DFT (r2SCAN) predicts that the point defect Co(Si) in iridium monosilicide [Pnma, No. 62] (remark: not checked against measurements) has a heat of solution of cobalt (references: bulk Co and bulk Si) of 2.77 eV.

r2SCAN+rVV10 on rescaled r2SCAN geometries predicts that S trapped at a vacancy of O in IrO2 [P42/mnm] (S next to 3 Ir and 1 O, including the vacancy's formation, S taken from H2S with release of H2, removed O referred to the pure element) (remark: not checked against measurements) has a dissolution energy neglecting zero-point vibrations of 2.60 eV and a zero-point-corrected dissolution energy (zero-point term from r²SCAN) of 2.55 eV.

DFT (r2SCAN) gives Os on W's site in WN [Pm-3m] (rich limits set by the pure elements or spontaneous vacancies, ignoring other compounds) (remark: not checked against measurements) a solution energy of Os under W-rich conditions, relative to bulk Os of 1.70 eV and a solution energy of Os under N-rich conditions, relative to bulk Os of 0.74 eV.

HSE06 ΔSCF on r2SCAN+rVV10 geometries predicts that an N atom (in C6H17HfN2O; bonded to 2 C and Hf; one of 2 alike) of the adsorbed product of the step O-Hf(NEtMe)3* + H2O → O-Hf(NEtMe)2(OH)* + HNEtMe (earlier: Hf(NEtMe)4 binds at O-H and loses NEtMe as HNEtMe) on OH-terminated m-ZrO₂(001) (7.5 bridging OH nm⁻²) (surface coverage 0.93 nm⁻²) (remark: not checked against measurements; the product may have lower forms) has a N 1s core-level shift relative to N bonded to 2 C and one Hf in gas-phase Hf(NEtMe)4 of -0.61 eV.

rev-vdW-DF2 predicts that Rh(acac)3 on the Si-covered Rh(211) surface (Si coverage 4.5 nm⁻²) (1.78 nm² cell, acac: acetylacetonate) has a net Bader charge of the adsorbate of -1.41 e, a ΔWF on adsorption of -1.49 eV and a highest harmonic vibrational frequency of the adsorbate of 3114 cm⁻¹.

r2SCAN on PBEsol geometries gives substitutional Bi (Au site) at the 1/2⟨110⟩ dislocation of 60° character in gold [Fm3̄m, No. 225] (slip vector 1/2⟨110⟩ on (111), line sense along ⟨110⟩, one defect per 8.7 Å of dislocation length) (remark: this method missed its lab check in other metals) a segregation energy to the dislocation, sign chosen so that positive means attraction of 0.42 eV.

TASK gives O_i near the SiO₂/Si-strained Si₀.₅Ge₀.₅(001) interface (0.3 Å from interface 1 in a-SiO₂, bonded to 2 Si for q = 0 and to 2 Si for q = -2) (remark: one site in one model; one charge is only metastable; its rebonding leaves an atom further out short of a bond; the same calculation in HSE06 missed its lab check) a (0/-1) charge transition level above the VBM of Si₀.₅Ge₀.₅ of 3.33 eV and a (0/-2) charge transition level above the VBM of Si₀.₅Ge₀.₅ of 1.95 eV.

DFT (PBEsol) gives CaTiO₃ (perovskite, 8 f.u. cell, 1 Na in place of Ca, 1 Nb in place of Ti) (SG P1, 1 SQS cell, unstressed, pc axes a ≤ b ≤ c) (remark: not checked against measurements; the perovskite cell's tilts and polarity may come from its cation order; the cell is polar, so this may be a frozen ferroelectric's response; includes local shifts around the defects) an ionic polarization P_ion (nominal charges) of 13.2 μC/cm².

DFT (PBEsol) predicts that the band of the symmetric N-H stretch of weakly hydrogen-bonded NH2 bonded to Si (2 modes per cell) at the reacting site after the step N-H* + HfI4 → N-HfI3* + HI on (0001) surface of β-Si₃N₄ bearing 6.0 NH₂ and 6.0 NH per square nanometer (supercell cross-section 1.5 nm²) (remark: not checked against measurements; the product may have lower forms) has an infrared intensity per cell for polarization perpendicular to the surface of 49 km/mol.

RPBE//rev-vdW-DF2 gives the reaction N2H4* → 2 NH2* on Mo(321) precovered with 2.7 CH2CHCH2 per nm² (1.11 nm² cell) a reverse activation barrier from the separately adsorbed products of 3.07 eV and an ETS(covered) − ETS(clean), both relative to the gas phase of 0.90 eV.

hybrid DFT (HSE06) gives C on Si's site near the interface of SiO2 on Si(001) (model 3) (3.6 Å into the Si from interface 1) (remark: one site in one model; shallow levels aren't counted) a stable charge state throughout the Si band gap of 0.00 e.

PBEsol ΔSCF on r2SCAN+rVV10 geometries gives a C atom (in C5H7O2; bonded to H and 2 C) of reacted acetylacetone (enol) (split into C5H7O2 (on In) and H (on O)) on hydroxylated bixbyite In₂O₃(111) surface with 3.4 bridging OH groups per nm² (surface coverage 0.56 nm⁻²) (remark: not checked against measurements; other products may be lower) a C 1s core-level shift with respect to the C bound to H and 2 C atoms in gaseous Hacac of -1.52 eV.

DFT (PBEsol) gives a triangular copper adatom island (6 atoms) on the (111)-oriented surface of copper [Fm3̄m, No. 225] (no reconstruction, monatomic height, on regular lattice sites, (6×6) surface cell, bounded by B-type steps with triangular microfacets) a vacuum work function of 4.59 eV.

optB86b-vdW on r2SCAN geometries predicts that the point defect Os(Rh) in rhodium aluminide [Pm3̄m, No. 221] (Δμi ≤ 0 and vacancy E_f ≥ 0 as the only bounds on the rich limits, no limits from other compounds) (remark: not checked against measurements) has a solution energy of Os under Rh-rich conditions, relative to bulk Os of 0.87 eV and a solution energy of Os under Al-rich conditions, relative to bulk Os of -0.86 eV.

optB88-vdW on rev-vdW-DF2 geometries gives an ordered monolayer of the carboxylic acid C11H5F17O2 (R-COOH → RCOO* + H*, R = 1H,1H,2H,2H-perfluorodecyl, H* on a surface anion) on bare tetragonal SrTiO3(001), SrO-ended (molecules packed at 3.3 per nm², 1 to a cell) (remark: not checked against measurements) a per-molecule reaction energy ΔEr (from the uncoated surface and gaseous reactant, ΔEr < 0 favorable) of -3.46 eV.

HISS + transition-state theory with r2SCAN prefactors predicts that oxygen vacancy in amorphous In–Ga–Zn–O (In:Ga:Zn = 1:4:1) (independent structural model 5 with 174 atoms) (remark: a learned potential made the glass; not checked against measurements) has a lg(D0 / cm² s⁻¹), charge state +2, Arrhenius fit over 100–400 °C of -0.1.

ωB97X-D3(BJ) predicts that the pre-reactive complex for gas-phase ligand exchange between W(CH₃)₃Br₂ and Al(CH₃)₃ to form W(CH₃)₄Br and Al(CH₃)₂Br (S = 1/2) has a W–Br distance (bond broken in the reaction) of 2.50 Å, a MBO(W–Br) for the bond broken during the reaction of 0.86, an Al–C distance (bond broken in the reaction) of 1.97 Å, a MBO(Al–C) for the bond broken during the reaction of 1.02, a W–C distance (bond formed in the reaction) of 3.87 Å and a W-C Mayer bond order (bond formed by the reaction) of 0.04.

DD-r2SCAN gives the (V(Ge) + As(Ge)) complex in germanium-I (overall spin moment 1 μB when the defect charge is 0, 0 μB when it is -1) (remark: the spin is unsure; depends on the cell's size) a ΔQ in the one-dimensional configuration coordinate diagram (0/-1) of 2.34 amu^½ Å and a maximum ionic displacement between the 0 and -1 charge states of 0.20 Å.

DFT (r2SCAN) gives interstitial O next to a vacancy of Al in Pt2Al3 [P-3m1] (vacancy on the 1a Al site) (remark: only metastable, as the same atoms are lower as a pair) a point-defect relaxation volume from a 180-site supercell calculation of 3.0 Å³, a minimum interatomic distance between the defect atom and Al of 1.83 Å, a separation between the O defect and the vacancy center of 2.44 Å and a Bader net charge of the oxygen atom forming the defect of -1.65 e.

DFT (r2SCAN) gives an O atom (bonded to 2 Ga and 2 Zn; 2.52 Å from the defect) at an O vacancy with one H 3.9 Å away (charge -1; as H on metal; the missing O was bonded to 1 Ga and 3 Zn; the metals nearest to the vacant site are Zn at 1.5 Å, Zn at 1.6 Å, Zn at 1.8 Å, Zn at 2.0 Å and Zn at 3.3 Å) in amorphous oxide of Ga and Zn in the atomic ratio 1:2 (remark: not checked against measurements; a learned potential made the glass; metals trap two of the electrons, and in HSE06 such forms are almost never as stable as charge +1; without the cell's charged background, about 0.2 eV higher per unit of positive charge; with the core hole its sign may differ) an initial-state O 1s core-level shift (CLS) from the mean O binding energy in the defect-free film of 0.03 eV and an O 1s BE shift (initial state only, same atom, defective minus pristine) of 0.18 eV.

HSE06 ΔSCF on r2SCAN+rVV10 geometries gives a Cl atom (bonded to In; accepting an H bond from O; one of 2 alike) of intact adsorbed InCl3 on a-HfO₂ (6.7 OH/nm²) (surface coverage 0.84 nm⁻²) (remark: not checked against measurements; one small patch, and a learned potential made the glass) a Cl 2p3/2 XPS chemical shift referenced to the Cl atom bonded to In in the free InCl₃ molecule of -2.72 eV.

r2SCAN with semicore states predicts that an O atom (bonded to 2 In and 1 Ga at 1.88 to 2.15 Å) in amorphous oxide of In and Ga in the atomic ratio 1:1 (pristine, quenched model 6) (remark: such values missed their lab check; a learned potential made the glass) has a nuclear quadrupole coupling constant C_Q of ¹⁷O of 4.46 MHz.

optB88-vdW//rev-vdW-DF2 gives the reaction CH3CH(CH3)CH3* → CH3CH(CH2)CH3* + H* on Al/Ru-terminated RuAl(110) (remark: not checked against measurements) a reaction energy with each species adsorbed separately of 0.05 eV.

r2SCAN+rVV10 gives the α-cristobalite SiO₂(101) surface, reconstructed and NH₂-decorated, after 1.2 HCl/nm² have adsorbed (1.63 nm^2 surface supercell) (remark: the surface is metastable, as it has a lower form) a mean Bader charge (added Cl held by hydrogen bonds alone) of -0.80 e.

PBEsol on rescaled r2SCAN geometries gives one C atom captured by the Ru monovacancy in RuTi [Pm3̄m, No. 221] (remark: not checked against measurements) a log₁₀ cv for 50% C trapping at 100 °C (cv in vacancies per host atom) of -14.3, a log₁₀ cv for 50% C trapping at 400 °C (cv in vacancies per host atom) of -8.2 and a log₁₀ cv for 50% C trapping at 800 °C (cv in vacancies per host atom) of -5.4.

DFT (PBEsol) predicts that a (001)-stacked superlattice of perovskite-structured SrTiO₃ and SrHfO₃ (1 cation layers alternating with 3, unstressed Pc phase) (remark: not checked against measurements) has a calculated bandgap energy of 2.95 eV.

hybrid DFT (HSE06) predicts that the (V(O) + F(O)) complex in hexagonal lanthanum oxide (charge -3, spin 1, on the O site with 6 La at a mean 2.73 Å and the O site with 4 La at a mean 2.39 Å, about C1 symmetry, nucleus: La with 6 O at 2.41 to 3.16 Å, 3.75 Å from the atom with the most spin) (remark: hardly checked against measurements for such a metal; the ground state is unsure; the orbital term is left out, and may be large; the isotropic part lacks core polarization) has a ¹³⁹La isotropic hyperfine coupling constant of 43.0 MHz and an anisotropic ¹³⁹La hyperfine coupling constant b (A∥ = a + 2b) of 5.59 MHz.

ωB97M-V/SMD//B3LYP-D4 with no outer waters predicts that [Ce(C₂H₄NO₂)₂(OH)(H₂O)₃] in water (dodecahedral, doublet, ligand bound by 2 amine N and 2 carboxyl O; ligand, in any protonation state: glycinate) has a minimum WBI of the Ce–O bonds to the ligand's carboxyl donor atoms of 0.40, a WBI_max for Ce–O(carboxyl) of 0.43, a lowest Ce–N_amine Wiberg bond index of 0.30, a highest Wiberg bond order from Ce to the ligand's amine N of 0.31, a bond order between cerium and coordinated OH⁻ from Wiberg analysis of 0.68 and a smallest Wiberg bond order among the Ce–OH2 bonds of 0.20.

optB86b-vdW on r2SCAN geometries gives the point defect Ir(C) in hafnium carbide [Fm3̄m, No. 225] (remark: not checked against measurements) a heat of solution of iridium (references: bulk Ir, diamond-phase carbon) of 5.51 eV.

DD-PBE0 on HSE06 geometries predicts that the (B(C) + Al(Si)) complex in 4H-silicon carbide (4H polytype, charge +1, spin 1/2, on the hexagonal site of Si and the quasi-cubic site of C, about Cs symmetry, nucleus: C with 4 Si at 1.87 to 1.90 Å, 3.13 Å from the atom with the most spin, mean of 2 alike) (remark: this charge is never the stable one; probably depends on the cell's size) has an A_iso(¹³C) of 4.11 MHz, a dipolar part of the ¹³C hyperfine interaction, (A∥ − A_iso)/2 of 6.53 MHz and a Voronoi atomic spin population ρ of 0.058 electrons.

DFT (r2SCAN) gives a Ga atom (bonded to 4 O; 3.56 Å from the defect) at interstitial H (charge +1; as a hydroxyl; nearest metals Ga at 2.6 Å, In at 2.7 Å, In at 2.7 Å, Zn at 3.2 Å and Ga at 3.2 Å) in amorphous indium gallium zinc oxide with an atomic ratio of In:Ga:Zn = 2:3:1 (remark: such values missed their lab check; a learned potential made the glass; includes a lasting rearrangement of the glass) a quadrupole interaction constant C_Q of the ⁷¹Ga nucleus of 23.5 MHz and a quadrupole asymmetry parameter η of 0.46.

r2SCAN ΔSCF on HSE06 geometries gives a Ge atom (bonded to 4 Si at 2.39 to 2.42 Å; 3.8 Å from the defect's centre; 6.2 Å into the Si0.75Ge0.25 from the other interface) at a Ge vacancy (charge -1; spin moment 1 μB; 7.6 Å into the Si0.75Ge0.25 from the interface) in a stack of pseudomorphic Si₀.₇₅Ge₀.₂₅ layer on the Si(001) substrate (remark: atoms' shifts narrowly missed their lab check; one small model of the interface; the mean of any spin-split line) a Ge 2p CLS vs. the mean BE in the defect-free Si₀.₇₅Ge₀.₂₅ interior of -0.32 eV.